First-principles data

[r2SCAN] Mn substituting for Ru at the coincidence interface of RuAl(110) with Ta-terminated WC-type TaN(0001), most stable site, one solute atom per 1.51 nm², matched at 6:10 surface cells, rotated by 24.7°, TaN strained by 1.6% and -0.5% (remark: an idealized interface, with no sites tried inside the TaN): closest Mn-Al separation at the solute atom = 2.66 Å, closest Mn-Ru separation at the solute atom = 2.81 Å, Bader charge of the manganese solute = 0.13 e, Hirshfeld spin moment of the Mn solute = 3.41 μ_B, Voronoi cell volume of the Mn solute = 14.1 Å^3